First-principles data

Within HSE06+D3(BJ)//r2SCAN+rVV10, a single Ru adatom on clean AlN(10-10) (remark: the same calculation in r2SCAN+rVV10 missed its lab check on metal adatoms; functionals disagree on its spin) is found to have an E$_b$ of the adatom relative to the free atom (negative = bound) of -2.959 eV. Within ωB97M-V//ωB97X-D3(BJ), gas-phase cleavage of InH(NH$_3$)⁺ into InH and NH$_3$ with charge retention on NH$_3$ (remark: not checked against measurements) is found to have a dissociation energy at 0 K of 3.56 eV. The reaction WF6 → WF5* + F* at a full inhibitor layer of (dimethylamino)trimethylsilane (bound by SiMe3(NMe2) + H* → SiC3H9* + C2H7N; 2.8 per nm²) on OH-terminated amorphous SiO$_2$ (4.1 OH nm⁻²) (in-plane cell area 1.45 nm², pressure of the gas 10 Pa) was studied in transition-state theory on r2SCAN+rVV10 (remark: not checked against measurements; from a constrained structure, not a true saddle; includes a rearrangement of the surface; one patch of a glass that a learned potential made; the product can fall back, so it assumes a further step that takes 1 s; the slab has a lower form; with estimated vibrations), where its log10 of the net rate per site in s⁻¹ at 250 °C, ignoring competing reactions equals -17.7, its log10 of the net rate per site in s⁻¹ at 400 °C, ignoring competing reactions equals -17.0 and its log10 of the net rate per site in s⁻¹ at 550 °C, ignoring competing reactions equals -16.5. interstitial hydrogen in amorphous indium gallium zinc oxide (In:Ga:Zn = 2:1:1) (171-atom cell, configuration 3) was studied in r2SCAN meta-GGA (remark: a learned potential made the glass; not checked against measurements), where its mean O-site energy relative to the most stable form identified, over all O sites, +1 charge state equals 0.93 eV and its σ$_E$ over all O sites, q = +1 equals 0.36 eV. Within ωB97X-D3(BJ), the reactant complex of the gas-phase ligand exchange WH2Cp2 + Al(CH3)3 → WH2(CH3)Cp + Al(CH3)2Cp (multiplicity: singlet) is found to have an entropy with respect to the infinitely separated reactants (298 K, 1 bar) of -196.1 J/(mol K), an additional inter-reactant W–Al bond distance of 2.94 Å, a W–Al Mayer BO (additional inter-reactant bond) of 0.26, an additional inter-reactant H–Al bond distance of 2.04 Å, a H–Al Mayer BO (additional inter-reactant bond) of 0.17 and a net Hirshfeld charge on the first reactant moiety of 0.41 e. Within rev-vdW-DF2, gaseous ZrC8H24N4, the monomer of Zr2(NMe2)8 (from the crystal with space group C2/c, 2 formula units per primitive cell, hypothetical packing copied from the Hf analogue) is found to have a molecular dipole moment of 0.00 D. V_Ca–V_Si complex in calcium silicide (CaSi) [Cmcm, No. 63] was studied in PBEsol + transition-state theory with r2SCAN vibrations (remark: the same calculation in r2SCAN missed its lab check on diffusion in compounds), where its log₁₀ of the defect's own diffusivity parallel to c (cm²/s, not multiplied by defect concentration) at 300 °C equals -11.2. The reaction O-H* + SiH3(NSi2H6) → O-SiH3* + disilazane (first ligand exchange) on hydroxylated monoclinic HfO$_2$(-111) with 2.3 terminal and 2.3 bridging OH/nm² (lateral cell area of 1.31 nm²) was studied in HSE06-D3(BJ)//r2SCAN+rVV10 (remark: not checked against measurements; a more strongly bound state lies off this path), where its adsorption energy before reaction (negative if bound) equals -1.15 eV. gaseous Ti(MeCp)I3⁻ (doublet, anion of: triiodo(methylcyclopentadienyl)titanium) was studied in ωB97X-D3(BJ), where its lowest spin population on an individual iodine atom from Hirshfeld analysis equals 0.03 and its highest iodine atomic spin population (Hirshfeld) equals 0.04. Within ωB97M-V//ωB97X-D3(BJ), gas-phase fragmentation of the SiH$_2$F⁻ anion to F⁻ and neutral SiH$_2$ (remark: not checked against measurements) is found to have a dissociation energy at 0 K of 3.47 eV. Within CCSD(T)//ωB97X-D3(BJ), the gas-phase dissociative electron attachment e⁻ + Ru(CO)2(CNMe) → Ru(CO)2⁻ + CNMe (CNMe: methyl isocyanide) (remark: not checked against measurements) is found to have a reaction threshold energy from thermochemistry at 0 K of 0.56 eV. an isolated pair of neutral Na and Br atoms (lowest electronic state found) was studied in scalar-relativistic r2SCAN, where its highest occupied molecular orbital (HOMO) energy at r = 0.2 Å equals -4.60 eV, its highest occupied molecular orbital (HOMO) energy at r = 0.25 Å equals -3.93 eV, its highest occupied molecular orbital (HOMO) energy at r = 0.3 Å equals -2.92 eV, its highest occupied molecular orbital (HOMO) energy at r = 0.35 Å equals -3.62 eV, its highest occupied molecular orbital (HOMO) energy at r = 0.4 Å equals -3.87 eV and its highest occupied molecular orbital (HOMO) energy at r = 0.45 Å equals -4.38 eV. gaseous CH3C(O)OSiH2OSiH2OSiH2OH was studied in ωB97X-D3(BJ), where its molecular dipole moment equals 3.37 D. interstitial hydrogen in an a-HfO$_2$ stack contacted on both sides by TiN(001) electrodes (interface 1, 1.6 Å from the electrode's surface plane, 8.6×10¹³ /cm²) was studied in LAK (remark: one site in one model), where its Bader electrons gained by the electrode from the defect equals -0.43 and its Bader charge of the H atom equals -0.62 e. Within optB88-vdW//r2SCAN+rVV10, the reaction AlMe2(OiPr) → AlMe(OiPr)* + Me* (AlMe2(OiPr) = isopropoxodimethylaluminium) at a full inhibitor layer of bis(dimethylamino)dimethylsilane (bound by SiMe2(NMe2)2 → SiC4H12N* + C2H6N*; 1.3 per nm²) on W(110) (clean surface) (slab cell with a surface area of 1.48 nm²) (remark: not checked against measurements; other bonds change too; the inhibitors move aside, over an unknown barrier) is found to have an adsorbed-product state energy with respect to the isolated reactants of -0.76 eV. the gas-phase reaction Ir(hfac)(CO)2 + H2 → IrH(CO)2 + Hhfac (hfac: hexafluoroacetylacetonato) was studied in transition-state theory on ωB97M-V (remark: not checked against measurements; the saddle lies below the separated products; oxidative addition wasn't searched), where its base-10 logarithm of the per-molecule reaction rate in s⁻¹ at 200 °C and p(co-reactant) = 100 Pa equals -9.1, its base-10 logarithm of the per-molecule reaction rate in s⁻¹ at 300 °C and p(co-reactant) = 100 Pa equals -5.5 and its base-10 logarithm of the per-molecule reaction rate in s⁻¹ at 400 °C and p(co-reactant) = 100 Pa equals -3.7.